Ge2 Mg1 Ni3 in P6$_3$/mmc, no. 194 / r2SCAN meta-GGA / density: 7.32 g/cm³ / energy above competing phases: 38 meV/atom / cohesive energy: 4.20 eV/atom / states at Fermi level: 0.44 per eV per atom
Fe6 Ga1 in R$\bar{3}$m, no. 166 / r2SCAN meta-GGA / density: 8.06 g/cm³ / energy above competing phases: 5 meV/atom / cohesive energy: 4.48 eV/atom / states at Fermi level: 0.44 per eV per atom
Co2 Fe7 in P$\bar{3}$m1, no. 164 / r2SCAN meta-GGA / density: 8.19 g/cm³ / energy above competing phases: 11 meV/atom / cohesive energy: 4.79 eV/atom / states at Fermi level: 0.33 per eV per atom
Mn3 Pt1 in P6$_3$/mmc, no. 194 / r2SCAN meta-GGA / density: 10.27 g/cm³ / energy above competing phases: 24 meV/atom / cohesive energy: 4.30 eV/atom / states at Fermi level: 0.48 per eV per atom